DFT results

Task: estimate the rev-vdW-DF2 result for the reaction Cu(CF2C(O)CHC(CF3)O)(hfac)* → Cu(hfac)* + CF2C(O)CHC(CF3)O* on Al/Cu-terminated η2-CuAl(001) (axes b < c < a) (hfac: hexafluoroacetylacetonate) (remark: the barrier may be too low, as DFT didn't follow the whole path).
Answer: length of the breaking Cu-C bond in the transition state 2.85 angstrom, ν‡ (magnitude of the imaginary frequency, fixed slab) 31 cm⁻¹, net atomic Bader charges summed over the adsorbate in the transition state -3.38 e and ZPE correction to E<sub>a</sub>,fwd 0.00 eV

Q: What does rev-vdW-DF2 give for the reaction Cu(vtms)* → Cu* + vtms* on Al/Cu-terminated θ-CuAl2(101) (vtms: vinyltrimethylsilane, SiC5H12) (remark: the saddle has no imaginary mode on a rigid slab)?
A: The length of the breaking Cu-C bond in the transition state is 3.09 angstrom, the net atomic Bader charges summed over the adsorbate in the transition state is -2.41 e and the ZPE correction to E<sub>a</sub>,fwd is -0.02 eV.